First-principles data

compound & case & theory & remark & result \\
\hline
amorphous InGaZnO_x (In/Ga/Zn molar ratio 2/1/3) & Zn atom (bonded to 4 O; 3.50 Å from the defect) at an O vacancy holding one H (charge -1; as H on metal; the missing O was bonded to 2 In and 1 Ga; nearest metals In at 1.9 Å, Ga at 1.9 Å, In at 2.4 Å, Zn at 2.6 Å and Zn at 3.3 Å) & HSE06 on r2SCAN geometries & such values missed their lab check; a learned potential made the glass; it may ionize in a larger cell; metals trap two of the electrons, and in HSE06 such forms are almost never as stable as charge +1; the sign means little, as η is near 1 & quadrupole coupling C_Q of ⁶⁷Zn -23.3 MHz \\
amorphous ternary oxide containing gallium and zinc in a mole ratio of 2 to 1 & Zn atom (bonded to 4 O; 3.87 Å from the defect) at an O vacancy holding one H (charge -1; as H on metal; the missing O was bonded to 3 Ga; nearest metals Ga at 1.2 Å, Ga at 1.8 Å, Ga at 2.8 Å, Ga at 2.9 Å and Zn at 3.5 Å) & LAK on r2SCAN geometries & such values missed their lab check; a learned potential made the glass; metals trap two of the electrons & quadrupole coupling C_Q of ⁶⁷Zn -22.8 MHz \\
amorphous ternary oxide containing gallium and zinc in a mole ratio of 1 to 1 & Zn atom (bonded to 4 O; 3.28 Å from the defect) at an O vacancy (charge 0; the missing O was bonded to 1 Ga and 3 Zn; nearest metals Zn at 1.6 Å, Ga at 1.6 Å, Zn at 1.8 Å, Ga at 3.0 Å and Zn at 3.0 Å) & LAK on r2SCAN geometries & such values missed their lab check; a learned potential made the glass & quadrupole coupling C_Q of ⁶⁷Zn -18.6 MHz \\
amorphous ternary oxide containing gallium and zinc in a mole ratio of 1 to 5 & Zn atom (bonded to 4 O; to 3 O without the defect; 2.50 Å from the defect) at interstitial H (charge -1; as a hydroxyl; nearest metals Zn at 2.5 Å, Zn at 2.5 Å, Zn at 2.6 Å, Zn at 2.6 Å and Zn at 2.9 Å) & LAK on r2SCAN geometries & such values missed their lab check; a learned potential made the glass; it may ionize in a larger cell; metals trap two of the electrons, and in HSE06 such forms are almost never as stable as charge +1; includes a lasting rearrangement of the glass & quadrupole coupling C_Q of ⁶⁷Zn 19.8 MHz \\
amorphous In-Zn oxide (In:Zn = 2:1) & Zn atom (bonded to 4 O; 2.49 Å from the defect) at interstitial H (charge +1; as a hydroxyl; nearest metals Zn at 2.4 Å, Zn at 2.5 Å, In at 2.6 Å, Zn at 2.6 Å and Zn at 3.0 Å) & HSE06 on r2SCAN geometries & such values missed their lab check; a learned potential made the glass & quadrupole coupling C_Q of ⁶⁷Zn 15.4 MHz \\
amorphous ternary oxide containing gallium and zinc in a mole ratio of 1 to 2 & Zn atom (bonded to 4 O; 3.82 Å from the defect) at an O vacancy holding two H (charge +2; as one H on metal and a hydroxyl; the missing O was bonded to 1 Ga and 3 Zn; nearest metals Zn at 1.7 Å, Zn at 2.0 Å, Zn at 2.9 Å, Ga at 3.0 Å and Zn at 3.1 Å) & HSE06 on r2SCAN geometries & such values missed their lab check; a learned potential made the glass; includes a lasting rearrangement of the glass & quadrupole coupling C_Q of ⁶⁷Zn 11.9 MHz \\
amorphous InGaZnO_x (In/Ga/Zn molar ratio 1/1/4) & Zn atom (bonded to 4 O; 3.83 Å from the defect) at an O vacancy holding one H (charge +1; as H on metal; the missing O was bonded to 2 In and 2 Zn; nearest metals In at 1.9 Å, Zn at 2.0 Å, Zn at 2.2 Å, In at 3.0 Å and Ga at 3.0 Å) & r2SCAN meta-GGA & such values missed their lab check; a learned potential made the glass & quadrupole coupling C_Q of ⁶⁷Zn 21.5 MHz; field-gradient asymmetry η 0.15 \\
amorphous In-Zn oxide (In:Zn = 1:1) & Zn atom (bonded to 4 O; 3.44 Å from the defect) at an O vacancy (charge +2; the missing O was bonded to 4 In; nearest metals In at 2.3 Å, In at 2.5 Å, In at 2.7 Å, In at 2.8 Å and Zn at 3.1 Å) & LAK on r2SCAN geometries & such values missed their lab check; a learned potential made the glass; includes a lasting rearrangement of the glass & quadrupole coupling C_Q of ⁶⁷Zn 16.9 MHz \\
amorphous InGaZnO_x (In/Ga/Zn molar ratio 1/3/2) & Zn atom (bonded to 5 O; 3.17 Å from the defect) at an O vacancy (charge 0; the missing O was bonded to 1 In and 2 Ga; nearest metals Ga at 1.6 Å, Ga at 1.8 Å, In at 2.5 Å, Ga at 3.0 Å and Zn at 3.2 Å) & LAK on r2SCAN geometries & such values missed their lab check; a learned potential made the glass & quadrupole coupling C_Q of ⁶⁷Zn 21.1 MHz \\
amorphous In-Ga-Zn oxide (In:Ga:Zn = 5:1:6) & Zn atom (bonded to 5 O; to 4 O without the defect; 3.99 Å from the defect) at an O vacancy holding one H (charge +1; as H on metal; the missing O was bonded to 2 In and 1 Ga; nearest metals Ga at 1.8 Å, In at 2.5 Å, In at 2.5 Å, Zn at 3.2 Å and In at 3.6 Å) & HSE06 on r2SCAN geometries & such values missed their lab check; a learned potential made the glass & quadrupole coupling C_Q of ⁶⁷Zn -11.6 MHz \\
amorphous InGaZnO_x (In/Ga/Zn molar ratio 10/1/1) & Zn atom (bonded to 4 O; 3.75 Å from the defect) at interstitial H (charge -1; as H on metal; nearest metals Zn at 1.8 Å, In at 1.9 Å, In at 2.9 Å, In at 3.3 Å and In at 3.4 Å) & HSE06 on r2SCAN geometries & such values missed their lab check; a learned potential made the glass; the structure isn't a minimum in HSE06; usually not the lowest form at this charge & quadrupole coupling C_Q of ⁶⁷Zn -20.7 MHz \\
amorphous InGaZnO_x (In/Ga/Zn molar ratio 2/3/1) & Zn atom (bonded to 4 O; to 5 O without the defect; 2.34 Å from the defect) at an O vacancy holding one H (charge +1; as H on metal; the missing O was bonded to 2 In, 1 Ga and 1 Zn; nearest metals Ga at 2.1 Å, In at 2.2 Å, Zn at 2.3 Å, In at 2.9 Å and Ga at 3.5 Å) & LAK on r2SCAN geometries & such values missed their lab check; a learned potential made the glass & quadrupole coupling C_Q of ⁶⁷Zn 26.6 MHz \\
amorphous In-Ga-Zn oxide (In:Ga:Zn = 2:1:2) & Zn atom (bonded to 4 O; 3.67 Å from the defect) at an O vacancy (charge +2; the missing O was bonded to 1 In, 1 Ga and 2 Zn; nearest metals Ga at 2.1 Å, Zn at 2.4 Å, In at 2.6 Å, Zn at 2.8 Å and In at 3.1 Å) & r2SCAN meta-GGA & such values missed their lab check; a learned potential made the glass; includes a lasting rearrangement of the glass & quadrupole coupling C_Q of ⁶⁷Zn 23.8 MHz; field-gradient asymmetry η 0.22 \\
amorphous ternary oxide containing indium and zinc in a mole ratio of 1 to 2 & Zn atom (bonded to 4 O at 1.93 to 2.01 Å), defect-free, quenched sample 3 & LAK on r2SCAN geometries & such values missed their lab check; a learned potential made the glass & quadrupole coupling C_Q of ⁶⁷Zn -15.1 MHz \\
amorphous ternary oxide containing gallium and zinc in a mole ratio of 5 to 1 & Zn atom (bonded to 5 O at 1.92 to 2.22 Å), defect-free, quenched sample 3 & LAK on r2SCAN geometries & such values missed their lab check; a learned potential made the glass & quadrupole coupling C_Q of ⁶⁷Zn -20.0 MHz \\
amorphous ternary oxide containing indium and zinc in a mole ratio of 1 to 3 & Zn atom (bonded to 3 O and 1 H; to 4 O without the defect; 1.73 Å from the defect) at an O vacancy with one H 3.4 Å away (charge -1; as H on metal; the missing O was bonded to 3 In and 1 Zn; the metals nearest to the vacant site are In at 1.7 Å, Zn at 2.0 Å, Zn at 2.2 Å, Zn at 2.7 Å and Zn at 3.0 Å) & HSE06 on r2SCAN geometries & such values missed their lab check; a learned potential made the glass; it may ionize in a larger cell; metals trap two of the electrons, and in HSE06 such forms are almost never as stable as charge +1 & quadrupole coupling C_Q of ⁶⁷Zn 15.5 MHz \\
amorphous In-Ga-Zn oxide (In:Ga:Zn = 1:3:6) & Zn atom (bonded to 5 O; to 4 O without the defect; 3.01 Å from the defect) at interstitial H (charge -1; as a hydroxyl; nearest metals Zn at 2.4 Å, Ga at 2.4 Å, Zn at 2.5 Å, Zn at 2.6 Å and Ga at 2.6 Å) & r2SCAN meta-GGA & such values missed their lab check; a learned potential made the glass; metals trap two of the electrons, and in HSE06 such forms are almost never as stable as charge +1; includes a lasting rearrangement of the glass & quadrupole coupling C_Q of ⁶⁷Zn -7.9 MHz; field-gradient asymmetry η 0.16 \\
amorphous InGaZnO_x (In/Ga/Zn molar ratio 1/1/2) & Zn atom (neighbours O at 1.94, 1.97 and 2.06 Å; H at 1.85 Å; nearest metal In at 2.97 Å; 1.85 Å from the defect) at an O vacancy holding one H (charge -1; as H on metal; the missing O was bonded to 2 In and 2 Zn; nearest metals Zn at 1.7 Å, Zn at 2.0 Å, In at 2.1 Å, In at 2.1 Å and In at 3.1 Å) & r2SCAN meta-GGA & such values missed their lab check; a learned potential made the glass; it may ionize in a larger cell; metals trap two of the electrons, and in HSE06 such forms are almost never as stable as charge +1 & quadrupole coupling C_Q of ⁶⁷Zn -26.6 MHz; field-gradient asymmetry η 0.67 \\
amorphous In-Ga-Zn oxide (In:Ga:Zn = 3:1:1) & Zn atom (bonded to 4 O; 3.79 Å from the defect) at interstitial H (charge -1; as a hydroxyl; nearest metals Ga at 2.5 Å, In at 2.6 Å, In at 2.7 Å, Zn at 2.8 Å and In at 2.8 Å) & r2SCAN meta-GGA & such values missed their lab check; a learned potential made the glass; it may ionize in a larger cell; metals trap two of the electrons, and in HSE06 such forms are almost never as stable as charge +1 & quadrupole coupling C_Q of ⁶⁷Zn 30.8 MHz; field-gradient asymmetry η 0.38 \\
amorphous In-Ga-Zn oxide (In:Ga:Zn = 1:2:1) & Zn atom (bonded to 4 O at 1.92 to 2.09 Å), defect-free, quenched sample 7 & r2SCAN with semicore states & such values missed their lab check; a learned potential made the glass & quadrupole coupling C_Q of ⁶⁷Zn -23.5 MHz \\
amorphous ternary oxide containing indium and zinc in a mole ratio of 1 to 5 & Zn atom (bonded to 4 O; 2.25 Å from the defect) at interstitial H (charge +1; as a hydroxyl; nearest metals Zn at 2.2 Å, Zn at 2.3 Å, Zn at 2.4 Å, Zn at 2.5 Å and Zn at 2.6 Å) & LAK on r2SCAN geometries & such values missed their lab check; a learned potential made the glass & quadrupole coupling C_Q of ⁶⁷Zn 16.2 MHz \\
amorphous InGaZnO_x (In/Ga/Zn molar ratio 5/1/3) & Zn atom (bonded to 4 O; 2.43 Å from the defect) at an O vacancy (charge +2; the missing O was bonded to 2 In and 2 Zn; nearest metals In at 2.1 Å, Zn at 2.4 Å, In at 2.6 Å, Zn at 2.8 Å and Zn at 2.8 Å) & LAK on r2SCAN geometries & such values missed their lab check; a learned potential made the glass; includes a lasting rearrangement of the glass & quadrupole coupling C_Q of ⁶⁷Zn 29.9 MHz \\